Computed values

With r2SCAN on r2SCAN+rVV10 geometries, we obtain for a surface Mg atom (bonded to 5 O; 1.1 Å below the adsorbate-free surface's top heavy atom; one of 2 alike) beside intact adsorbed SiCl4 on OH-terminated MgO(111) with a bridging OH density of 13.1 nm⁻² (adsorbed at an areal density of 1.09/nm²) (remark: a bond of the surface opens) a ground-state QTAIM charge of Mg of 1.66 e, a Bader charge on core-ionised Mg, counting the hole's positive charge of 2.29 e and a range of initial-state Mg 2p3/2 core-level shifts among like atoms (max − min) of 0.05 eV.